DFT results

* NaSbS2 (sodium antimony disulfide) (R3m, No. 160): TASK directional harmonic mean hole mass ⟨1/mh*⟩⁻¹ 0.865 mₑ
* ScLiSTe (R-3m, No. 166): r²SCAN directional harmonic mean hole mass ⟨1/mh*⟩⁻¹ 1.033 mₑ
* Al3NPAs (Imm2, No. 44): DFT-LDA (remark: doubtful) directional harmonic mean hole mass ⟨1/mh*⟩⁻¹ 0.328 mₑ
* Li3CuCl4 (I-42m, No. 121): GGA-PBEsol (remark: doubtful) directional harmonic mean hole mass ⟨1/mh*⟩⁻¹ 5.854 mₑ
* Na4AuIBrCl (P2/m, No. 10): WC (remark: doubtful) directional harmonic mean hole mass ⟨1/mh*⟩⁻¹ 0.752 mₑ
* Mg3Hg2ZnS6 (P3m1): r²SCAN directional harmonic mean hole mass ⟨1/mh*⟩⁻¹ 0.447 mₑ
* BaAu2SiS3Se (P1, No. 1): TASK directional harmonic mean hole mass ⟨1/mh*⟩⁻¹ 0.569 mₑ
* MgCd2Zn3Te6 (P3m1, No. 156): PBEsol+D3(BJ) directional harmonic mean hole mass ⟨1/mh*⟩⁻¹ 0.279 mₑ
* ZnMn2SnO6 (R3): HSE directional harmonic mean hole mass ⟨1/mh*⟩⁻¹ 1.269 mₑ, maximum site-projected spin moment 4.317 μ_B
* CdBe3Te4 (Pmm2): r²SCAN (remark: doubtful) directional harmonic mean hole mass ⟨1/mh*⟩⁻¹ 0.361 mₑ
* NaK2I3 (P-3m1, No. 164): r²SCAN directional harmonic mean hole mass ⟨1/mh*⟩⁻¹ 1.087 mₑ
* CsRbLi4Bi2 (Pmm2, No. 25): HSE (remark: doubtful) directional harmonic mean hole mass ⟨1/mh*⟩⁻¹ 0.260 mₑ
* Mg2In2Br5Cl (I4/mmm, No. 139): GAM (remark: doubtful) directional harmonic mean hole mass ⟨1/mh*⟩⁻¹ 1.282 mₑ
* Y3Sc2InN6 (C2/m): r²SCAN directional harmonic mean hole mass ⟨1/mh*⟩⁻¹ 0.484 mₑ
* Y3Sc2In2N7 (R-3m): GGA-PBEsol directional harmonic mean hole mass ⟨1/mh*⟩⁻¹ 0.414 mₑ, Voigt–Reuss–Hill shear modulus 108.0 GPa, E_Hill 270.5 GPa, stiffness matrix element C11 348.9 GPa, stiffness matrix element C12 108.7 GPa
* TaNbF8 (Cmmm, No. 65): MS0 (remark: doubtful: the gap is so narrow that the bands may be inverted) directional harmonic mean hole mass ⟨1/mh*⟩⁻¹ 6.239 mₑ